Simulation summary

formula  symmetry  method  density ρ [g/cm^3]  E<sub>compound</sub> − E<sub>competing</sub> phases [meV/atom]  atomization energy per atom [eV atom⁻¹]
CsNiCrCl6  F-43m  PBE  3.31  223  3.04
CuPdF6  P-1  r2SCAN  4.95  -35  3.27
rhombohedral NiCN<sub>2</sub>  R-3m  r²SCAN+rVV10  4.22  31  5.55
rhombohedral AgFeCl<sub>3</sub> (silver iron chloride)  R3c  r2SCAN  4.25  29  3.17